- (112̄0) trigonal Al₃As₂Sb surface (P3m1, No. 156), film 4.1 angstroms in thickness: PBE computed lowest direct bandgap 1.954 eV